Simulation summary

At the r2SCAN level, CrRu₃Si₃Te in R3 shows a density of 7.99 g/cm³, an energy above competing phases of 366 meV/atom, a cohesive energy of 5.06 eV/atom and a states at Fermi level of 0.30 per eV per atom.
According to r2SCAN, Fe₂P₂Zr in I4/mmm (spin-unpolarized) has a formation energy of -0.8 eV per atom.
According to PBE, FeNiS₁₅ in P1 has a magnetic moment of 0.1 μB per atom.
At the r2SCAN level, Cs₃F₆Y in R-3 shows a density of 4.18 g/cm³, an energy above competing phases of 10 meV/atom and a cohesive energy of 4.71 eV/atom.